Calculated properties

adsorbate-free Ru (0001) facet, surface Ru atom (bonded to 9 Ru, and to Ti of the adsorbate; 0.1 Å below the adsorbate-free surface's top heavy atom) beside intact adsorbed TiCl4, θ = 0.99 nm⁻²; r2SCAN on r2SCAN+rVV10 geometries; net Bader charge of the ruthenium atom in the ground state: -0.30 e; Bader charge on Ru in the core-hole state, including the charge of the hole: -0.56 e
RuAl(110) (clean surface), surface Ru atom (bonded to 6 Al and 4 Ru, and to 2 C of the adsorbate; 0.2 Å above the adsorbate-free surface's top heavy atom; one of 2 alike) beside intact adsorbed (benzene)(1,3-cyclohexadiene)ruthenium, θ = 1.00 nm⁻²; r2SCAN on r2SCAN+rVV10 geometries (remark: partly dissociated, with a bond stretched by over 18%; at best metastable, as a reacted form is lower); net Bader charge of the ruthenium atom in the ground state: -1.26 e; Bader charge on Ru in the core-hole state, including the charge of the hole: -1.19 e